Simulation summary

- Al3GaO6 (R3): DFT (PBE) volume 9.0 Å³ per atom
- InGa₂N₃ (P3m1), +4.5% shear strain between [11-20] and [0001]: DFT (PBEsol) (remark: doubtful: the gap is so narrow that the bands may be inverted) hole mass (harmonic mean over directions) 0.281 m_e
- tantalum pentoxide (I4/mmm): DFT (PBE) formation energy -2.69 eV per atom; vs observed: Ta2O5 (β): formation enthalpy -489 kcal/mol (powder, 298.15 K, combustion bomb calorimetry)
- ordered PtS₀.₅Se₁.₅, isolated sheet: HSE03 (remark: doubtful) ionization energy 6.09 eV
- Sn₂PtS₄Se₂, isolated sheet, +1.6% biaxial strain in its plane: DFT (PBE) (remark: without LO-TO splitting) highest zone-center phonon 306 cm⁻¹
- TaMoSe2Te2 (P3m1), +2.4% biaxial strain in the (0001) plane: DFT (r2SCAN) calculated band gap 0.00 eV
- ordered Sn₀.₅Ge₀.₅Se (R3̄m): DFT (PBEsol) volume 23.8 Å³ per atom
- V₃Au (Pm3̄n), on the lattice of V3Co: DFT (PBEsol) mean distance to the nearest neighbour 2.363 Å, mean distance from the Au site to its 12 nearest neighbours 2.566 Å
- CuPt-ordered GaP₀.₅As₀.₅ (R3m), +1% biaxial strain in the (0001) plane: MACE-MPA-0 (machine-learned potential) lowest optical phonon at the zone centre (negative if imaginary) 74.89 cm⁻¹
- W₂MoS₆, isolated sheet, +0.5% biaxial strain in its plane: Stillinger-Weber (force field) energy relative to the unstrained cell 0.652 meV/atom, mean in-plane stress, positive in tension 0.729 N/m
- InAgO (F4̄3m), on the lattice of NaAgO: DFT (PBE) (remark: without LO-TO splitting) highest zone-center phonon 194 cm⁻¹
- SrSc₂ZrO₆ (R32): DFT (r2SCAN) calculated smallest direct gap 3.674 eV
- Ag2GaBSi2 (P-6m2): DFT (PBEsol) density of states within about 0.2 eV of the Fermi level 0.212 states/eV per atom
- Ni₃GaBi (P6̄m2): MACE-MPA-0 (machine-learned potential) volume 15.8 Å³ per atom
- Tm3La2Co3Ga2 (I213): DFT (PBE) formation energy -0.33 eV per atom
- Ge₂BiInTe₅ (R3m), at 3 GPa: DFT-LDA volume 27.3 Å³ per atom